Simulation summary

Task: estimate the r2SCAN+rVV10 result for ZnAlPO in P1 (no spin).
Answer: density 3.67 g/cm³ and cohesive energy 4.45 eV/atom

Q: What does r2SCAN+rVV10 give for FeSc2Te4 in C2/m?
A: The volume is 26.7 Å³ per atom.

Q: What does r2SCAN+rVV10 give for the (10-10) NaScTe2 surface in P-3m1?
A: The surface energy is 0.58 J/m².

Q: What does r2SCAN+rVV10 give for NiRh2Sb3 in P-6m2?
A: The net moment is 0.00 μB per atom.

Q: What does r²SCAN give for the (11-20) WC-type molybdenum monocarbide surface?
A: The work function is 4.22 eV.
When MoC (phase not stated) is measured, the work function is 3.8 eV.

Task: estimate the r²SCAN result for Mg3IrO6 in Ia-3.
Answer: density 5.63 g/cm³ and cohesive energy 4.98 eV/atom

Task: estimate the r2SCAN+U result for LiNiO2 in C2/m.
Answer: density 4.94 g/cm³, energy above competing phases 37 meV/atom and states at Fermi level 0.08 per eV per atom
Experimentally, LiNiO2 (R-3m) has a density of 4.78 g/cm³.

Task: estimate the r²SCAN result for a (3 1 0)-oriented surface of argutite (germanium oxide).
Answer: surface energy 1.41 J/m²